Task: estimate the rev-vdW-DF2 result for the reaction Ru(Me-amd)2(CO)2* + O* → Ru(CH3NC(CH3)NCH2)(Me-amd)(CO)2* + OH* on Ru(0001) (Me-amd: N,N'-dimethylacetamidinate) (remark: this method puts whole depositions too far uphill).
Answer: reaction energy E_rxn, non-interacting separate adsorbates -0.83 eV

Q: What does r2SCAN+rVV10//rev-vdW-DF2 give for the reaction Hf(N(CH3)2)3N* → Hf(N(CH3)2)2N* + N(CH3)2* on Hf/N-terminated HfN(100) (remark: this method puts whole depositions too far uphill; the program warned about an electronic state)?
A: The reaction energy E_rxn, non-interacting separate adsorbates is 0.19 eV.

Task: estimate the rev-vdW-DF2//r2SCAN+rVV10 result for the reaction Ru(tmm)(CO)3 → Ru(tmm)(CO)2* + CO (Ru(tmm)(CO)3 = tricarbonyl(trimethylenemethane)ruthenium) at a full inhibitor layer of acetic acid (bound by AcOH + OH* → C2H3O2* + H2O; 4.5 per nm²), less one molecule per cell, on hydroxylated m-ZrO2(-111) with 4.5 × 10¹⁴ bridging OH/cm² (surface cell area 1.33 nm²) (remark: not checked against measurements).
Answer: reaction energy to the adsorbed products, relative to the separated reactants 1.20 eV and E(separated products) − E(separated reactants) 1.43 eV

Task: estimate the RPBE//rev-vdW-DF2 result for the reaction TiCl4* + SiH3* → TiCl3* + SiH3Cl* on Si-terminated C49-TiSi2(021) (axes a < c < b) (remark: this method puts whole depositions too far uphill; the surface itself rearranges).
Answer: reaction energy E_rxn, non-interacting separate adsorbates 0.68 eV

Q: What does optB88-vdW//rev-vdW-DF2 give for the reaction AlH2(Cp)* → AlH2* + (Cp)* on Al/Ni-terminated NiAl(110) (remark: this method puts whole depositions too far uphill)?
A: The reaction energy E_rxn, non-interacting separate adsorbates is 0.34 eV.

Task: estimate the ωB97M-V//r2SCAN+rVV10 result for the reaction [C4H9O3P]H* + Ru(EtCp)2 → [C4H9O3P]Ru(EtCp)* + EtCpH (Ru(EtCp)2 = bis(ethylcyclopentadienyl)ruthenium) at a full inhibitor layer of butylphosphonic acid (bound by BuPO3H2 + OH* → PC4H10O3* + H2O; 5.4 per nm²) on amorphous Al2O3 with 7.2 OH per nm² (1.11 nm² cell) (remark: not checked against measurements; one patch of a glass that a learned potential made; the reference layer relaxed to a lower form; the separated products may be too high; the slab has a lower form).
Answer: E(separated products) − E(separated reactants) 2.53 eV

Q: What does rev-vdW-DF2 give for the reaction Rh(CH2CHCHCH2)(Cp)* → Rh(CH2CHCHCH2)* + (Cp)* on Rh(111) (remark: this method puts whole depositions too far uphill)?
A: The reaction energy E_rxn, non-interacting separate adsorbates is -0.59 eV.

Q: What does optB88-vdW//rev-vdW-DF2 give for the NH3* + I* → NH2* + HI* step on the (110) surface of IrAl with mixed Al/Ir termination (remark: not checked against measurements)?
A: The reaction energy E_rxn, non-interacting separate adsorbates is 1.52 eV.

Task: estimate the RPBE//rev-vdW-DF2 result for the reaction CoCp2* → Co(cyclo[CCHCHCHCH])(Cp)* + H* on Co/Si-terminated CoSi(100) (remark: this method puts whole depositions too far uphill).
Answer: reaction energy E_rxn, non-interacting separate adsorbates -0.05 eV

Task: estimate the rev-vdW-DF2 result for scission of chemisorbed SiI2OH into adsorbed SiI2 and adsorbed OH on CsCl-type RuSi(110) with Ru/Si termination (remark: not checked against measurements).
Answer: reaction energy E_rxn, non-interacting separate adsorbates 1.17 eV

Task: estimate the rev-vdW-DF2 result for the HfSi(210) surface reaction SiH2Cl* → SiH2* + Cl* (Si-terminated slab, cell edges b < c < a) (remark: not checked against measurements).
Answer: reaction energy E_rxn, non-interacting separate adsorbates -0.41 eV

Task: estimate the r2SCAN+rVV10//rev-vdW-DF2 result for *AlBr2I → *AlBr2 + *I on the Al/Sc-terminated Al3Sc(111) facet (remark: this method puts whole depositions too far uphill).
Answer: reaction energy E_rxn, non-interacting separate adsorbates -0.17 eV

Q: What does ωB97M-V//r2SCAN+rVV10 give for the reaction O-H* + Hf(MeCp)2Me(OMe) → O-Hf(MeCp)2(OMe)* + CH4 (Hf(MeCp)2Me(OMe) = methoxo(methyl)bis(methylcyclopentadienyl)hafnium) at a full inhibitor layer of butanethiol (bound by BuSH + OH* → C4H9S* + H2O; 3.3 per nm²) on OH-terminated amorphous HfO2 (6.7 OH nm⁻²) (surface cell area 1.19 nm²) (remark: not checked against measurements; a surface atom is drawn up, over an unknown barrier; one patch of a glass that a learned potential made)?
A: The reaction energy to the adsorbed products, relative to the separated reactants is -0.80 eV.

Q: What does optB88-vdW//rev-vdW-DF2 give for the reaction Al(N(CH3)2)(CH3)* → Al(N(CH3)2)* + CH3* on Mo(110) (remark: this method puts whole depositions too far uphill)?
A: The reaction energy E_rxn, non-interacting separate adsorbates is -0.09 eV.

Task: estimate the RPBE//rev-vdW-DF2 result for N–O bond cleavage in adsorbed NO on Ir(111), leaving N* and O* (remark: not checked against measurements).
Answer: reaction energy E_rxn, non-interacting separate adsorbates -0.79 eV

Q: What does optB88-vdW//r2SCAN+rVV10 give for the reaction O-[C3H9Si]* + HfCl4 → O-HfCl3* + [C3H9Si]Cl at a full inhibitor layer of (dimethylamino)trimethylsilane (bound by SiMe3(NMe2) + H* → SiC3H9* + C2H7N; 3.4 per nm²) on amorphous TiO2 with 4.1 OH per nm² (1.46 nm² cell) (remark: not checked against measurements; one patch of a glass that a learned potential made)?
A: The E(separated products) − E(separated reactants) is -0.48 eV.